Calculated properties

r2SCAN run on Sr-In-Sn compound Sr₄In₅Sn₆ in #36 finished: volume = 32 Å³ per atom